Q: What does r²SCAN give for an ordered Sn₀.₂₅Ge₀.₇₅(110) slab (space group Pmm2) (slab thickness 10.6 Å, H-passivated)?
A: The z_max − z_min of the non-H nuclei in the slab is 9.449 Å and the closest contact distance among atoms other than hydrogen is 2.432 Å.